With DFT-PBE, we obtain for tetragonal ordered Al₀.₂Sc₀.₈N (I4/m, No. 87) (remark: doubtful: the gap is so narrow that the bands may be inverted) an electron band mass of 0.26 m0. With DFT-PBEsol, we obtain for monoclinic Sc₂GeSiO₇ (Cm, No. 8) a wavenumber of the lowest-lying optical phonon at the Brillouin zone centre (negative if imaginary) of 109.3 cm-1, a mean clamped-ion dielectric constant of 3.734 and a direction-averaged n(0) of 1.932. Calculations on monoclinic TlBiOSe (C2/m, No. 12) with MACE-MPA-0 (machine-learned potential) yield a formation enthalpy of -0.70 eV/atom. Calculations on trigonal GaBP₂ (P3m1, No. 156) (uniaxially strained by -2% along [0001]) with DFT-PBE yield a V/N of 15.8 A^3/atom. With DFT (LDA), we obtain for Sr2MgWO6 (I4/m) an electron band mass of 1.16 m0. With DFT-PBEsol, we obtain for monoclinic Ni₃Ag₃Sn₂ (Pm, No. 6) (remark: doubtful) a near-Fermi-level density of states (DOS, window half-width ≈ 0.2 eV) of 0.732 states/eV per atom. Calculations on orthorhombic Pb₄Sn₂Sb₂O₁₃ (Imm2, No. 44) with DFT-PBE yield a formation enthalpy of -1.48 eV/atom. Calculations on orthorhombic Sr₂BiTaO₆ (Pmm2, No. 25) with r2SCAN+rVV10 (remark: doubtful: it includes the strain energy of another functional's geometry) yield a formation enthalpy of -2.68 eV/atom.